First-principles data

Q: What does r²SCAN give for RhV (space group Cmmm, orthorhombic) (+1.6% axial strain in the [001] direction)?
A: The DOS within ~0.2 eV of E_F is 0.563 states/eV per atom, the average Fermi velocity is 3.047 10⁵ m/s, the strain energy is 3.253 meV atom⁻¹ and the longitudinal stress in uniaxial tension (+) or compression (−) is 4.749 GPa.

Task: estimate the PBEsol result for Al₂Cu₂IrNiTi₂ (space group P4̄m2, tetragonal).
Answer: c33 215.2 GPa, c44 100.6 GPa, Voigt-Reuss-Hill Poisson ratio ν_VRH 0.352, polycrystalline longitudinal sound velocity 5.576 km/s, isotropic aggregate V_S 2.661 km/s and Debye characteristic temperature from elastic data 376.3 K

Task: estimate the HSE06+D3(BJ) result for 1T-HfSe₂ (space group P3̄m1, trigonal) (at p = 1 GPa).
Answer: calculated E_gap 0.66 eV
In experiments on HfSe2 (P-3m1), the band gap is 1.13 eV (n-type).

Task: estimate the r²SCAN result for CHfNV (space group P6̄m2, hexagonal) (at the lattice parameters of HfNbCN) (remark: doubtful).
Answer: phonon resistivity ρ_ph perpendicular to c at room temperature 75.03 μΩ cm, phonon-limited electrical resistivity ρ_c at room temperature 102.4 μΩ cm, dimensionless electron–phonon coupling λ_el-ph 0.257 and electronic mean free path ℓ at room temperature 6.823 nm